DFT results

crystal  symmetry  functional  effective mass of electrons [m_0]
Sr3SbN  P6_3/mmc  r2SCAN+rVV10  0.46